tetragonal BaTiO2S (P4/mmm) was studied in DFT-PBE, where its theoretical Eg equals 0.65 eV.
Within DFT (LDA), orthorhombic Pb3HfSn2O9 (Cmmm) (remark: doubtful) is found to have a directionally averaged hole effective mass (harmonic mean) of 0.539 mₑ.